- U2Os2Ir (Cmcm): r2SCAN E_f -0.20 eV per atom
- Zn3(SO4)2(TeO3) (P1): r2SCAN E_f -1.45 eV per atom
- Ba2ZnS3 (C2/m): r2SCAN E_f -1.88 eV per atom
- BaPbFe2O5 (Imma): r2SCAN E_f -1.95 eV per atom
- Nb2Mo2O11 (C2/m): r2SCAN E_f -2.43 eV per atom
- LiCu3Se3 (Pmmn): r2SCAN+rVV10 E_f -0.41 eV per atom
- Hf2ZnBi2 (Immm): PBE E_f -0.05 eV per atom
- CsScO2 (P6_3mc): PBE E_f -2.68 eV per atom
- Li2CrO3 (Cmcm): r2SCAN+U E_f -2.21 eV per atom
- Sr3Fe2RuO9 (P4/mmm): r2SCAN E_f -2.21 eV per atom
- Sr3LaCo2O8 (Amm2): r2SCAN+U E_f -2.51 eV per atom
- Ba3OsN3 (P6_3/m): r2SCAN E_f -0.70 eV per atom
- LiCuSe (P6_3mc): PBE E_f -0.65 eV per atom
- LaTl2 (Imma): r2SCAN E_f -0.44 eV per atom
- Sc4Rh3Ge4 (C2/m): PBE E_f -0.93 eV per atom
- CsSbO2 (C2/c): r2SCAN E_f -1.64 eV per atom